Computed values

PBEsol gives triclinic TiCuO3 (No. 2) (remark: doubtful: the gap is so narrow that the bands may be inverted) a mean electron mass of 2.26 m_e.
r2SCAN predicts that Cs2SiH6 (Fm-3m) (+2% uniaxial strain along [001]) has a mean electron mass of 0.44 m_e.
r2SCAN predicts that monoclinic Al4Cu2Co (No. 12) (biaxially strained by +2% in the (001) plane) has a density of states within about 0.2 eV of the Fermi level of 0.481 states/eV per atom, an energy relative to the unstrained cell of 5.295 meV/atom and a mean in-plane stress, positive in tension of 2.724 GPa.
HSE06+BSE gives cubic perovskite KYbF3 (Pm-3m) a binding energy of the lowest direct exciton of 1.325 eV, an energy of the lowest bright exciton of 7.183 eV, an onset of strong absorption (10 per μm) of 6.988 eV, a reflectance at 589 nm of 4.152 %, a refractive index at 589 nm of 1.512 and a refractive index at 193 nm of 1.788.